First-principles data

We ran HSE06 on r2SCAN geometries on a Ga atom (with a share of the trapped electrons; neighbours O at 1.86, 1.87 and 1.88 Å; nearest metal Ga at 2.40 Å; 2.53 Å from the defect) at an O vacancy holding one H (charge -1; as H on metal; the missing O was bonded to 1 In and 2 Ga; nearest metals Ga at 1.6 Å, In at 2.1 Å, Ga at 2.5 Å, Zn at 3.4 Å and In at 3.5 Å) in amorphous InGaZnO4 of low density (5.53 g/cm³) (remark: such values missed their lab check; a learned potential made the glass; metals trap two of the electrons, and in HSE06 such forms are almost never as stable as charge +1; includes a lasting rearrangement of the glass) and found that its gallium-71 quadrupolar coupling C_Q is 18.2 MHz and its EFG tensor asymmetry is 0.76. We ran rev-vdW-DF2 on CH3C(O)CHC(CH2)O adsorbed on Ru(10-15) and found that its sum of net atomic Bader charges over the adsorbate is -0.92 e, its work function change upon adsorption at one adsorbate per 1.35 nm² is -0.29 eV and its highest-frequency harmonic mode of the adsorbate is 3079 1/cm.